polar orthorhombic (Pca21) Hf0.5Zr0.5O2 with Y on 9.38% of the cation sites and V on 9.38% of the cation sites, stress-free, one quasi-random Hf13Zr13Y3V3O64 cell, uniform polarization reversal with oxygen crossing the cation planes, through Pbcm
functional: HSE06 on r2SCAN+rVV10 geometries
remark: not checked against measurements; the polar phase is strongly distorted
switching barrier: 150.2 meV per formula unit

wurtzite BeO with Zn on 50% of the cation sites, stress-free, one quasi-random Be24Zn24O48 cell, uniform polarization reversal through the layered hexagonal structure
functional: HSE06 on r2SCAN+rVV10 geometries
remark: not checked against measurements
switching barrier: 230.6 meV per formula unit

polar orthorhombic (Pca21) HfO2 with Ti on 6.25% of the cation sites, (001) film at +1% biaxial strain, one quasi-random Hf30Ti2O64 cell, uniform polarization reversal with oxygen crossing the cation planes, through Pbcm
functional: GGA-PBEsol
remark: not checked against measurements
switching barrier: 160.4 meV per formula unit
energy of the reversed state relative to the start, with the dopants left in place: 0.1 meV per formula unit
spontaneous polarization (half the charge switched along c): 70.6 μC/cm²

wurtzite Al0.67Sc0.33N with substitutional Hf (8.33% of cations) and substitutional C (8.33% of anions), zero pressure, single Al28Sc16Hf4C4N44 SQS realization, uniform (no nucleation or domain walls) switching through the layered hexagonal structure
functional: r²SCAN
remark: not checked against measurements
switching barrier: 79.3 meV per formula unit
energy of the reversed state relative to the start, with the dopants left in place: 15.6 meV per formula unit
spontaneous polarization (half the charge switched along c): 94.6 μC/cm²

Ba-substituted polar orthorhombic Hf0.5Zr0.5O2 with Ba on 3.12% of cation sites and 1.56% of the O sites vacant to compensate it, biaxially strained (0%) (111) film, single Zr16Hf15BaO63 SQS, coherent polarization reversal by exchange of the polar and nonpolar spacer layers
functional: GGA-PBEsol
remark: not checked against measurements
switching barrier: 62.6 meV per formula unit
energy of the reversed state relative to the start, with the dopants left in place: 26.9 meV per formula unit
spontaneous polarization (half the charge switched along c): 49.6 μC/cm²

wurtzite AlN alloyed with Mg and Zr at 8.33% and 8.33% of the cation sites, respectively, (0001) film under -1% biaxial strain, one quasirandom Al40Mg4Zr4N48 supercell, lowest of the unconstrained polarization-reversal paths found, 48 f.u. reversed
functional: r2SCAN+rVV10
remark: not checked against measurements
switching barrier: 83.7 meV per formula unit

Lu-substituted polar orthorhombic Hf0.5Zr0.5O2 with Lu on 6.25% of cation sites and 1.56% of the O sites vacant to compensate it, uniform cation-plane-crossing switching path through Pbcm (oxygen crosses), (111) film, ε_biax = 0%, one quasirandom Hf15Zr15Lu2O63 cell
functional: DFT-LDA
remark: not checked against measurements
switching barrier: 154.4 meV per formula unit
energy of the reversed state relative to the start, with the dopants left in place: 2.7 meV per formula unit
spontaneous polarization (half the charge switched along c): 66.3 μC/cm²

wurtzite AlN alloyed with Mg and W at 6.25% and 2.08% of the cation sites, respectively, zero pressure, single Al44Mg3WN48 SQS realization, uniform (no nucleation or domain walls) switching through the layered hexagonal structure
functional: r²SCAN
remark: not checked against measurements
switching barrier: 187.5 meV per formula unit
energy of the reversed state relative to the start, with the dopants left in place: -5.1 meV per formula unit
spontaneous polarization (half the charge switched along c): 131.6 μC/cm²

wurtzite AlN alloyed with Be and Ti at 12.5% and 12.5% of the cation sites, respectively, σ = 0, Al36Be6Ti6N48 SQS (one configuration), lowest path found for P reversal of 48 f.u., no constraint on the path
functional: r2SCAN+rVV10
remark: not checked against measurements
switching barrier: 67.4 meV per formula unit

polar orthorhombic (Pca21) ZrO2 with La on 9.38% of the cation sites and V on 9.38% of the cation sites, stress-free, one quasi-random Zr26La3V3O64 cell, uniform polarization reversal with the polar and spacer layers swapping roles
functional: r2SCAN+rVV10
remark: not checked against measurements; the polar phase is strongly distorted
switching barrier: 30.1 meV per formula unit
energy of the reversed state relative to the start, with the dopants left in place: 14.2 meV per formula unit
spontaneous polarization (half the charge switched along c): 42.3 μC/cm²

polar orthorhombic (Pca21) ZrO2 with In on 6.25% of the cation sites and compensating vacancies on 1.56% of the O sites, (001) film at +2% biaxial strain, one quasi-random Zr30In2O63 cell, uniform polarization reversal with oxygen crossing the cation planes, through Pbcm
functional: DFT-LDA
remark: not checked against measurements
switching barrier: 143.0 meV per formula unit
energy of the reversed state relative to the start, with the dopants left in place: 12.4 meV per formula unit
spontaneous polarization (half the charge switched along c): 67.9 μC/cm²

Gd- and F-doped o-ZrO2 (Pca2₁), Gd on 12.5% of cation sites and F on 6.25% of anion sites, zero stress, single Zr28Gd4O60F4 SQS, homogeneous polarization switching via the tetragonal phase
functional: GGA-PBEsol
remark: not checked against measurements; the tetragonal structure is distorted
switching barrier: 43.0 meV per formula unit
energy of the reversed state relative to the start, with the dopants left in place: 19.4 meV per formula unit
spontaneous polarization (half the charge switched along c): 47.4 μC/cm²

wurtzite AlN alloyed with Zn and Hf at 16.7% and 16.7% of the cation sites, respectively, (0001) layer under equibiaxial strain of -3%, one Al32Zn8Hf8N48 special quasi-random cell, domain-wall-free polarity inversion through the h-BN-like layered structure
functional: GGA-PBEsol
remark: not checked against measurements
switching barrier: 488.7 meV per formula unit
energy of the reversed state relative to the start, with the dopants left in place: -7.6 meV per formula unit
spontaneous polarization (half the charge switched along c): 137.0 μC/cm²

polar orthorhombic (Pca21) ZrO2 with Sc on 3.12% of the cation sites and V on 3.12% of the cation sites, σ = 0, one Zr30ScVO64 SQS supercell, coherent polarization reversal with polar/spacer layer exchange
functional: r²SCAN
remark: not checked against measurements
switching barrier: 27.5 meV per formula unit
energy of the reversed state relative to the start, with the dopants left in place: -1.1 meV per formula unit
spontaneous polarization (half the charge switched along c): 46.3 μC/cm²

wurtzite ZnO alloyed with Li and Al at 16.7% and 16.7% of the cation sites, respectively, σ = 0, Zn32Li8Al8O48 SQS (one configuration), lowest path found for P reversal of 48 f.u., no constraint on the path
functional: r²SCAN
remark: not checked against measurements
switching barrier: 42.9 meV per formula unit

wurtzite AlN alloyed with Zn and Sn at 4.17% and 4.17% of the cation sites, respectively, zero pressure, single Al44Zn2Sn2N48 SQS realization, uniform (no nucleation or domain walls) switching through the layered hexagonal structure
functional: GGA-PBEsol
remark: not checked against measurements
switching barrier: 217.8 meV per formula unit
energy of the reversed state relative to the start, with the dopants left in place: 3.3 meV per formula unit
spontaneous polarization (half the charge switched along c): 132.7 μC/cm²

wurtzite GaN alloyed with Zn and Hf at 16.7% and 16.7% of the cation sites, respectively, (0001) layer under equibiaxial strain of 0%, one Ga32Zn8Hf8N48 special quasi-random cell, domain-wall-free polarity inversion through the h-BN-like layered structure
functional: HSE06 on r2SCAN+rVV10 geometries
remark: not checked against measurements
switching barrier: 381.2 meV per formula unit

Sn-substituted Pca2₁ Hf0.5Zr0.5O2, 6.25% of cation sites, uniform cation-plane-crossing switching path through Pbcm (oxygen crosses), (111) film, ε_biax = 0%, one quasirandom Hf15Zr15Sn2O64 cell
functional: r2SCAN+rVV10
remark: not checked against measurements
switching barrier: 151.4 meV per formula unit
energy of the reversed state relative to the start, with the dopants left in place: 0.6 meV per formula unit
spontaneous polarization (half the charge switched along c): 69.0 μC/cm²
spontaneous polarization (normal to the film): 40.2 μC/cm²

Sc-substituted polar orthorhombic HfO2 with Sc on 6.25% of cation sites and 1.56% of the O sites vacant to compensate it, uniform switching through the tetragonal structure, (111) film, ε_biax = -3%, one quasirandom Hf30Sc2O63 cell
functional: r²SCAN
remark: not checked against measurements
switching barrier: 35.0 meV per formula unit
energy of the reversed state relative to the start, with the dopants left in place: 0.6 meV per formula unit
spontaneous polarization (half the charge switched along c): 52.9 μC/cm²

polar orthorhombic (Pca21) Hf0.75Zr0.25O2 with Sr on 6.25% of the cation sites and compensating vacancies on 3.12% of the O sites, stress-free, one quasi-random Hf23Zr7Sr2O62 cell, uniform polarization reversal with oxygen crossing the cation planes, through Pbcm
functional: HSE06 on r2SCAN+rVV10 geometries
remark: not checked against measurements
switching barrier: 158.3 meV per formula unit

Zn-substituted polar orthorhombic Hf0.5Zr0.5O2 with Zn on 3.12% of cation sites and 1.56% of the O sites vacant to compensate it, biaxially strained (-2%) (001) film, single Zr16Hf15ZnO63 SQS, coherent polarization reversal by exchange of the polar and nonpolar spacer layers
functional: DFT-LDA
remark: not checked against measurements
switching barrier: 57.3 meV per formula unit
energy of the reversed state relative to the start, with the dopants left in place: 26.1 meV per formula unit
spontaneous polarization (half the charge switched along c): 57.9 μC/cm²

wurtzite ZnO with Y on 12.5% of the cation sites and compensating vacancies on 6.25% of the cation sites, stress-free, one quasi-random Zn39Y6O48 cell, uniform polarization reversal through the layered hexagonal structure
functional: r²SCAN
remark: not checked against measurements; includes an atom's hop to another site
switching barrier: 122.9 meV per formula unit
energy of the reversed state relative to the start, with the dopants left in place: 29.7 meV per formula unit

polar orthorhombic (Pca21) HfO2 with Al on 6.25% of the cation sites and Mo on 3.12% of the cation sites, zero external stress, single Hf29Al2MoO64 SQS cell, concerted ferroelectric switching by O migration across the cation layers via Pbcm
functional: HSE06 on r2SCAN+rVV10 geometries
remark: not checked against measurements
switching barrier: 186.8 meV per formula unit

wurtzite GaN alloyed with Sr and Zr at 12.5% and 12.5% of the cation sites, respectively, σ = 0, Ga36Sr6Zr6N48 SQS (one configuration), lowest path found for P reversal of 48 f.u., no constraint on the path
functional: r²SCAN
remark: not checked against measurements
switching barrier: 65.2 meV per formula unit

Gd-doped wurtzite GaN with Gd on 33.3% of cation sites, (0001) layer under equibiaxial strain of -3%, one Ga32Gd16N48 special quasi-random cell, domain-wall-free polarity inversion through the h-BN-like layered structure
functional: GGA-PBEsol
remark: not checked against measurements
switching barrier: 406.6 meV per formula unit
energy of the reversed state relative to the start, with the dopants left in place: 4.6 meV per formula unit

wurtzite ZnO with Ca on 25% of the cation sites, (0001) film at -1% biaxial strain, one quasi-random Zn36Ca12O48 cell, uniform polarization reversal through the layered hexagonal structure
functional: HSE06 on r2SCAN+rVV10 geometries
remark: not checked against measurements
switching barrier: 268.0 meV per formula unit

polar orthorhombic (Pca21) HfO2 with Y on 6.25% of the cation sites and P on 6.25% of the cation sites, stress-free, one quasi-random Hf28Y2P2O64 cell, uniform polarization reversal with oxygen crossing the cation planes, through Pbcm
functional: r²SCAN
remark: not checked against measurements
switching barrier: 214.3 meV per formula unit
energy of the reversed state relative to the start, with the dopants left in place: -4.7 meV per formula unit
spontaneous polarization (half the charge switched along c): 83.6 μC/cm²

Si-substituted Pca2₁ Hf0.25Zr0.75O2, 6.25% of cation sites, zero stress, single Zr23Hf7Si2O64 SQS, homogeneous polarization switching via the tetragonal phase
functional: GGA-PBEsol
remark: not checked against measurements; a more distorted form of the stress-free polar phase is lower
switching barrier: 21.3 meV per formula unit
energy of the reversed state relative to the start, with the dopants left in place: 14.8 meV per formula unit
spontaneous polarization (half the charge switched along c): 41.7 μC/cm²

polar orthorhombic (Pca21) ZrO2 with Ca on 6.25% of the cation sites and Nb on 12.5% of the cation sites, zero external stress, single Zr26Nb4Ca2O64 SQS cell, concerted ferroelectric switching by O migration across the cation layers via Pbcm
functional: DFT-LDA
remark: not checked against measurements
switching barrier: 122.2 meV per formula unit
energy of the reversed state relative to the start, with the dopants left in place: 4.1 meV per formula unit
spontaneous polarization (half the charge switched along c): 67.9 μC/cm²

Ce-substituted Pca2₁ ZrO2, 6.25% of cation sites, (001) film under +3% biaxial strain, one quasirandom Zr30Ce2O64 supercell, lowest of the unconstrained polarization-reversal paths found, 32 f.u. reversed
functional: r²SCAN
remark: not checked against measurements; the path passes a structure below both polar states; its saddle is one of uniform reversal
switching barrier: 1.8 meV per formula unit

polar orthorhombic (Pca21) Hf0.5Zr0.5O2 with Ti on 12.5% of the cation sites, (111) film at +2% biaxial strain, one quasi-random Hf14Zr14Ti4O64 cell, uniform polarization reversal with the polar and spacer layers swapping roles
functional: HSE06 on r2SCAN+rVV10 geometries
remark: not checked against measurements; may be too low, as this method's own top may lie elsewhere
switching barrier: 1.3 meV per formula unit

polar orthorhombic (Pca21) Hf0.5Zr0.5O2 with La on 3.12% of the cation sites and P on 3.12% of the cation sites, zero external stress, single Hf15Zr15LaPO64 SQS cell, concerted ferroelectric switching by O migration across the cation layers via Pbcm
functional: HSE06 on r2SCAN+rVV10 geometries
remark: not checked against measurements
switching barrier: 182.3 meV per formula unit